{"formula": "YAlF6", "sg": "Fm-3m", "case": "(001) biaxial strain, ε = -1.5%", "xc": "GGA-PBEsol", "volume [Å³ per atom]": 15}
{"formula": "ordered Sr0.5Ca0.5O", "sg": "I41/amd", "xc": "rigid-ion Morse (force field)", "bulk modulus [GPa]": 93}
{"formula": "WO3", "sg": "Pbcm", "case": "+0.75% [100] uniaxial strain", "xc": "HISS+SOC", "computed band gap [eV]": 3.2, "experimental value": "unstrained WO3 (monoclinic): band gap 2.6 eV (approximate value)"}
{"formula": "KSrSb", "sg": "P4/nmm", "xc": "r²SCAN", "computed smallest direct gap [eV]": 1.726}
{"formula": "ordered Sn0.5Ge0.5", "sg": "Cm", "case": "fixed AlGe cell", "xc": "r²SCAN", "density of states within about 0.2 eV of the Fermi level [states/eV per atom]": 0.416, "mean Fermi velocity [10⁵ m/s]": 11.48}
{"formula": "Al3NPAs", "sg": "Cm", "xc": "PET-OMAD-S (machine-learned potential)", "highest zone-centre vibration of the computed cell [cm⁻¹]": 646.3}
{"formula": "Ag2CdSiSe4", "sg": "I-42m", "case": "-1% [001] uniaxial strain", "xc": "SevenNet-l3i5+D3(BJ) (machine-learned potential)", "remark": "without LO-TO splitting", "top optical phonon [cm⁻¹]": 407}
{"formula": "RbLiHfF6", "sg": "P312", "xc": "GGA-PBEsol", "volume [Å³ per atom]": 17}